crystal; symmetry; system; theory; result
Y2Sc2Sn2O; I4/mmm; -; r²SCAN; "PDOS(E_F) of yttrium 4d orbitals per eV per atom of Y 0.73; PDOS(E_F) of scandium 3d orbitals per eV per atom of Sc 0.74; PDOS(E_F) of tin 5s orbitals per eV per atom of Sn 0.005; PDOS(E_F) of tin 5p orbitals per eV per atom of Sn 0.19; PDOS(E_F) of oxygen 2p orbitals per eV per atom of O 0.044"
C18H30Ni2O24Zn; C2; -; r²SCAN+U+rVV10 shifted to the HSE06 gap; "absorption threshold for vertical transitions at α = 1 μm⁻¹ 4.81 eV; calculated absorption onset relative to the band gap 0.31 eV; absorption threshold for vertical transitions at α = 10 μm⁻¹ 4.87 eV; direct absorption coefficient at 589 nm 0.00 per μm; ideal PCE at 0.5 μm absorber thickness (direct transitions only) 0.0 %"
Rb2PaCl6; P-3m1; -; r²SCAN+rVV10; "onset of opposite-spin states below the top of the valence band 3.05 eV; energy separation between the spin-up and spin-down conduction band minima 0.40 eV"
Y3Rh3In2Sn; Amm2; -; r²SCAN; "plasma frequency ω_p 3.17 eV; square root of the mean-square Fermi velocity 3.69 ×10⁵ m/s; ρ_0 × λ 19.7 ×10⁻¹⁶ Ω m²; minimum unscreened plasma frequency 2.33 eV; largest principal value of ω_p 4.23 eV; figure of merit ρλ along the optimal transport axis 12.4 ×10⁻¹⁶ Ω m²"
Au2InGa3; P-4m2; -; r²SCAN; "⟨q_Bader⟩(Au) -1.10 e; ⟨q_Bader⟩(In) 0.67 e; ⟨q_Bader⟩(Ga) 0.51 e"
Cs2SrI4; C2/m; -; HSE; calculated bandgap 4.48 eV
Cu2O(SeO4); C2/m; -; r²SCAN+U; "mean Bader basin volume V_Bader of Cu 10.1 Å³; mean Bader basin volume V_Bader of Se 8.2 Å³; mean Bader basin volume V_Bader of O 14.4 Å³"
Ta4SiSe8; F-43m; -; r²SCAN; "first-neighbor distance r(Si–Se) 2.39 Å; first-neighbor distance r(Ta–Se) 2.52 Å"
NiCu3; Pmmm; -; r²SCAN; "number of electrons in occupied 3d states per Ni atom 9.0; occupied Ni 3d band centre relative to E_F -1.37 eV; number of electrons in occupied 3d states per Cu atom 9.8; occupied Cu 3d band centre relative to E_F -2.96 eV"
Hf4AlGe; P4/mcc; -; r²SCAN; "mean Bader basin volume V_Bader of Hf 18.9 Å³; mean Bader basin volume V_Bader of Al 20.9 Å³; mean Bader basin volume V_Bader of Ge 21.8 Å³"
Rh6Ga5Ge; Cmmm; -; r²SCAN; "plasma frequency ω_p 5.28 eV; square root of the mean-square Fermi velocity 6.45 ×10⁵ m/s; ρ_0 × λ 12.1 ×10⁻¹⁶ Ω m²; minimum unscreened plasma frequency 4.60 eV; largest principal value of ω_p 6.42 eV; figure of merit ρλ along the optimal transport axis 7.71 ×10⁻¹⁶ Ω m²"
NiTi6N4; Cmcm; -; r²SCAN; "real part of the dielectric function at 633 nm -3.6; imaginary part of the dielectric function at 633 nm 16"
GdNpRu2; P4/mmm; 155Gd Mössbauer resonance; r²SCAN; "gadolinium isomer shift δ_IS (rel. to source in SmPd3 matrix) 0.05 mm/s; e²qQ for Gd -1.67 mm/s; principal component of the electric field gradient at the gadolinium site -3.80 ×10²¹ V/m²; electric field gradient asymmetry η at the gadolinium nucleus 0.00"
C13H12ClN3O4; C2/c; -; r²SCAN+rVV10 shifted to the HSE06 gap; "calculated absorption onset relative to the band gap 0.22 eV; absorption threshold for vertical transitions at α = 10 μm⁻¹ 2.75 eV; direct absorption coefficient at 589 nm 0.00 per μm; ideal PCE at 0.5 μm absorber thickness (direct transitions only) 7.1 %"
CuAuZn5; Imma; -; r²SCAN; "optical reflectivity R at 450 nm 69 %; optical reflectivity R at 550 nm 71 %; optical reflectivity R at 633 nm 68 %; optical reflectivity R at 650 nm 69 %"
La5Y3P8; R-3m; -; r²SCAN+rVV10; atomic volume 25.8 Å^3/atom